DFT results

With PET-MAD-S 1.6+D3(BJ) (machine-learned potential), we obtain for a freestanding sheet of InGaSSe (space group R3m, no. 160) (3 layers thick) a cleaving energy of 0.31 J m⁻².